Calculated properties

W2Mo2SeS7 (Cm, no. 8), (100) in-plane biaxial strain of +3%, no out-of-plane cell relaxation by PBE+D3(BJ) => energy relative to the unstrained cell 25.87 meV/atom, mean in-plane stress, positive in tension 7.632 GPa
HfTi2N3 (P-3m1, no. 164), uniaxial strain ∥ [0001]: -1.5% by optB88-vdW => density of states within about 0.2 eV of the Fermi level 0.360 states/eV per atom, energy relative to the unstrained cell 2.758 meV/atom, uniaxial stress, positive in tension -5.611 GPa
LaGaO3 (Pm-3m) by DFT-PBEsol => Poisson's ratio (Hill average) 0.264, longitudinal speed of sound in a polycrystal 6.798 km/s, transverse speed of sound in a polycrystal 3.849 km/s, elastic Debye temperature 563.6 K
MgZn2O3 (P3m1, no. 156) by PBEsol+D3(BJ) (remark: doubtful) => hole mass (harmonic mean over directions) 0.597 m_e
BiScO3 (R3c, no. 161), (0001) biaxial strain, ε = -1% by DFT-PBE => energy relative to the unstrained cell 2.455 meV/atom, mean in-plane stress, positive in tension -2.841 GPa
WMo3Se8 (Pm, no. 6) by MACE-MPA-0 (machine-learned potential) (remark: doubtful: it includes the strain energy of another functional's geometry) => formation energy -0.54 eV per atom
NaCl-type BaSe, (001) biaxial strain, ε = +1.6% by MACE-MPA-0 (machine-learned potential) => energy relative to the unstrained cell 5.294 meV/atom, mean in-plane stress, positive in tension 1.366 GPa
spinel Y2CdS4 (Fd-3m), -1.5% biaxial strain in the (001) plane by DFT (LDA) => electron effective mass 0.20 electron masses